| Compound | Case | Functional | Remark | Shortest bond length Cl-Zr (to the surface) [Å] | Longest bond length Cl-Zr (to the surface) [Å] | Height above the adsorbate-free surface's top heavy atom [Å] |
|---|---|---|---|---|---|---|
| bare monoclinic ZrO2(001) | Cl atom (bonded to 2 Zr of the surface) of reacted SiMe3Cl (split into C3H9Si (on O) and Cl (on Zr)), coverage 0.93 per nm² | r2SCAN+rVV10 | the surface is metastable, as it has a lower form; other products may be lower | 2.48 | 2.90 | 0.9 |